crystal	system	functional	remark	result
single Ir-for-Ti substitution 4.7 Å under the terminating Si plane of C54 TiSi2(111)	unit cell with a < b < c	BEEF-vdW on rescaled rev-vdW-DF2 geometries	the same calculation in rev-vdW-DF2 missed its lab check on pure metals; the clean surface is partly reconstructed	substitution energy (Ir taken from solid Ir, Ti returned to solid Ti) 0.92 eV
one Ag atom filling a monovacancy 5.2 Å beneath the Rh(110) surface	-	RPBE on rescaled rev-vdW-DF2 geometries	the same calculation in rev-vdW-DF2 missed its lab check on pure metals	substitution energy (Ag taken from solid Ag, Rh returned to solid Rh) 1.11 eV
one As atom filling a monovacancy 3.0 Å beneath the Mo(100) surface	-	r2SCAN+rVV10 on rescaled rev-vdW-DF2 geometries	the same calculation in rev-vdW-DF2 missed its lab check on pure metals	substitution energy (As taken from gaseous AsH3 minus 3/2 H2, Mo returned to solid Mo) -0.39 eV; segregation energy (from the like site 4.6 Å deep, negative if this site is favored) -0.50 eV
single Zr_Si defect 2.5 Å beneath the Si-terminated t-MoSi2(112) surface	-	r2SCAN+rVV10 on rescaled rev-vdW-DF2 geometries	the same calculation in rev-vdW-DF2 missed its lab check on pure metals	substitution energy (Zr taken from solid Zr, Si returned to solid Si) 1.13 eV; segregation energy (from the like site 4.4 Å deep, negative if this site is favored) -0.24 eV
Pd in place of one Si atom 2.5 Å below the Ni/Si-terminated NiSi(111) surface	axes b < a < c	BEEF-vdW on rescaled rev-vdW-DF2 geometries	the same calculation in rev-vdW-DF2 missed its lab check on pure metals	substitution energy (Pd taken from solid Pd, Si returned to solid Si) 0.99 eV; segregation energy (from the like site 4.9 Å deep, negative if this site is favored) -0.20 eV